Calculated properties

Compound & Space group & System & Functional & Volume [Å³/atom] \\
\hline
HfV6P4 & P-6m2 & - & DFT (r2SCAN) & 13.4 \\
AuCu$_{2}$Sn$_{4}$ & C2/m & - & PET-OMAD-S (machine-learned potential) & 20.4 \\
orthorhombic CHN & - & - & PET-MAD-S 1.6+D3(BJ) (machine-learned potential) & 13.5 \\
Mg4CdTe5 & P3m1 & - & DFT (r2SCAN) & 34.0 \\
WC-type RuB & - & -1.6% uniaxial strain along [11-20] & PET-OMAD-S (machine-learned potential) & 9.8 \\
Pd$_{4}$Cu$_{3}$Ga & Cmmm & Cmmm order with 42% unlike pairs & DFT (PBEsol) & 13.2 \\
Sr$_{2}$Cu$_{2}$Cr$_{2}$TeS$_{5}$ & Pm & - & HSEsol & 20.0 \\
Mg3N2 & P-3m1 & -3% biaxial strain in the (11-20) plane & MACE-MPA-0 (machine-learned potential) & 11.1 \\
Rb$_{2}$NaSmCl$_{6}$ & Fm$\bar{3}$m & - & PET-OMat-S (machine-learned potential) & 32.5 \\
Ni$_{5}$PtCu$_{10}$ & Cmmm & - & EAM (force field) & 11.5 \\
Sr2Zn3GaSn4 & P-4m2 & - & DFT (PBEsol) & 24.2 \\
AlGaNb$_{2}$O$_{8}$ & Cm & +0.5% uniaxial strain along [001] & PET-MAD-S 1.6+D3(BJ) (machine-learned potential) & 12.1 \\